Calculations on InSb (space group Cmcm) ((010) in-plane biaxial strain of +3.6%, no out-of-plane cell relaxation) with r²SCAN yield a density of states within about 0.4 eV of the Fermi energy of 0.413 states/eV per atom, an elastic strain energy of 18.70 meV per atom and an average in-plane stress (σ$_{xx}$ + σ$_{yy}$)/2 (tensile > 0) of 2.533 GPa.
Calculations on Sr$_{3}$Ag$_{2}$Cu$_{2}$P$_{4}$ (space group P$\bar{3}$m1) with r²SCAN yield a density of states within about 0.4 eV of the Fermi energy of 0.383 states/eV per atom.
Calculations on W2ZnO4 (space group Fd-3m) (-0.75% biaxial strain in the (111) plane) with rev-vdW-DF2 yield a density of states within about 0.4 eV of the Fermi energy of 0.400 states/eV per atom.
With revTPSS, we obtain for Ti$_{2}$V$_{3}$Fe (space group R$\bar{3}$m) a density of states within about 0.4 eV of the Fermi energy of 1.059 states/eV per atom.